[PBEsol ΔSCF on r2SCAN geometries] c-boron nitride, vanadium at the B position, charge +2, atom: B with 4 N at 1.53 to 1.59 Å, 2.6 Å from the defect (remark: such values missed their lab check, which had only other elements): core-level B 1s binding-energy shift (relative to the perfect crystal) = 1.50 eV
[PBEsol ΔSCF on r2SCAN+rVV10 geometries] Cl/Si(100)-(2×1) (1 ML, one Cl per dimer atom), B atom (in BH3; bonded to 3 H, and to 2 Si of the surface) of reacted BH3 (inserted into a surface Si-Si bond), adsorbed at a surface density of 0.85 × 10¹⁴ per cm² (remark: not checked against measurements; other products may be lower): core-level B 1s binding-energy shift (relative to B bonded to 3 H in gaseous BH3) = -4.22 eV
[r2SCAN ΔSCF] sinoite (disilicon dinitride oxide), B_Si-C_N complex, charge 0, atom: B with 1 O at 1.51 Å, 2 N at 1.56 to 1.57 Å and 1 C at 1.62 Å, part of the defect (remark: such values missed their lab check, which had only other elements): core-level B 1s binding-energy shift (relative to B on Si's site at charge -1) = 0.12 eV, initial-state part of the B 1s shift (relative to B on Si's site at charge -1) = 0.30 eV, final-state (screening) part of the B 1s shift (relative to B on Si's site at charge -1) = -0.18 eV
[HSE06 ΔSCF on r2SCAN geometries] MgO in Fm-3m, B on Mg's site next to B on Mg's site, charge 0, atom: B with 3 O at 1.49 to 1.62 Å, 1 B at 1.61 Å and 3 Mg at 2.47 to 2.51 Å, part of the defect (remark: such values missed their lab check, which had only other elements): core-level B 1s binding-energy shift (relative to B on Mg's site at charge +1) = -3.37 eV
[PBEsol ΔSCF on r2SCAN+rVV10 geometries] clean (110) surface of tungsten, B atom (in BH2; bonded to 2 H, and to 4 W of the surface) of the adsorbed product of the step BH3 → BH2* + H*, adsorbed at a surface density of 0.88 × 10¹⁴ per cm² (remark: not checked against measurements; the product may have lower forms): core-level B 1s binding-energy shift (relative to B bonded to 3 H in gaseous BH3, after adding the adsorbate-free surface's work function) = -4.69 eV
[HSE06 ΔSCF on r2SCAN geometries] wurtzite aluminum nitride, B_Al-S_N complex, charge -1, atom: B with 3 N at 1.68 to 1.69 Å and 2 Al at 2.19 to 2.20 Å, part of the defect (remark: such values missed their lab check, which had only other elements): core-level B 1s binding-energy shift (relative to B on Al's site at charge 0) = -3.22 eV
[HSE06 ΔSCF on r2SCAN geometries] 4H-silicon carbide, B_Si-Be_Si complex, 4H polytype, charge -1, on the Si site with 4 C at 1.89 to 1.90 Å, atom: B with 4 C at 1.61 to 1.96 Å, part of the defect (remark: such values missed their lab check, which had only other elements): core-level B 1s binding-energy shift (relative to B on Si's site at charge -1) = 0.19 eV
[HSE06 ΔSCF on r2SCAN+rVV10 geometries] (2×1)-reconstructed Si₀.₅Ge₀.₅(100) with each dimer atom capped by a single H, B atom (bonded to 4 H, and to Si of the surface) of intact adsorbed BH3, adsorbed at a surface density of 0.82 × 10¹⁴ per cm² (remark: not checked against measurements; one random arrangement of the alloy): core-level B 1s binding-energy shift (relative to B bonded to 3 H in gaseous BH3) = -4.89 eV